Simulation summary

SrPtWO₆ (space group #149) by r2SCAN meta-GGA -> hole effective mass (harmonic mean over directions) 1.574 m0
RhCuAl₆ (space group #123) by DFT (PBEsol) -> minimum optical phonon frequency ω_min at the Γ point (imaginary modes negative) 88.94 1/cm, phonon resistivity ρ_ph perpendicular to c at T = 300 K 17.33 μΩ-cm, phonon contribution to the c-axis resistivity at 300 K 16.60 μΩ-cm, e-ph coupling constant 0.558, mean free path l_e of conduction electrons at 300 K 6.562 nm
zinc-blende BeS (space group F-43m), +2% biaxial strain in the (110) plane by DFT (PBEsol) (remark: without LO-TO splitting) -> ω_max(Γ) 566 1/cm
Na₃LiTe₂ (space group #115) by MACE-MPA-0 (machine-learned potential) -> shear modulus (VRH average) 11.51 GPa, Young's modulus (Voigt–Reuss–Hill average) 29.47 GPa, c11 38.32 GPa, c12 14.05 GPa, c13 14.55 GPa, c33 37.76 GPa
Li₂SiSe₃ (space group #44) by HSE06 hybrid DFT -> enthalpy of formation -0.96 eV atom⁻¹
CrRh3 (space group Pm-3m) by DFT (PBEsol) -> net magnetization 0.29 μ_B/atom
VWS₂Te₂ (space group #156) by r2SCAN+rVV10 -> theoretical density 7.082 g/cm3, mean NN distance 2.498 angstrom, cell parameter a 3.371 angstrom, c 13.20 angstrom, average nearest-neighbor distance at the 3-coordinate V site 2.353 angstrom
GeSiN₂O (space group #8) by r2SCAN meta-GGA -> cell parameter a 10.17 angstrom, length of lattice vector b 2.977 angstrom, c 4.771 angstrom, theoretical density 3.749 g/cm3, mean NN distance 1.696 angstrom, conventional unit cell angle β 117.4 °
Ti₄VPd₃ (space group #123) by r2SCAN+SOC -> atomic volume 15.3 Å3/atom
CaMg3 (space group P63/mmc) by revTPSS -> mean density of states in a window of roughly ±0.2 eV centred on E_F 0.550 states/eV per atom
In₂Te (space group #166), at a pressure of 6 GPa by HISS+SOC -> mean density of states in a window of roughly ±0.2 eV centred on E_F 0.300 states/eV per atom
WGe₂ (space group #139) by DFT-LDA (remark: without LO-TO splitting) -> ω_max(Γ) 275 1/cm
Cu₂Ag (space group #227), with the lattice vectors of Cu₂In by r2SCAN meta-GGA -> mean density of states in a window of roughly ±0.2 eV centred on E_F 0.313 states/eV per atom, ħω_p (directional average) 6.766 eV, product of resistivity and electron mean free path, averaged over directions 10.13 10⁻¹⁶ Ω m²
NbV₃O₁₀ (space group #6) by DD-r2SCANH -> theoretical energy band gap 3.23 eV
ZrSnSSe3 (space group P3m1), at 1 GPa by RS-DDH -> theoretical energy band gap 1.16 eV
Ti₆AlGaC₂ (space group #225) by BEEF-vdW -> enthalpy of formation -0.62 eV atom⁻¹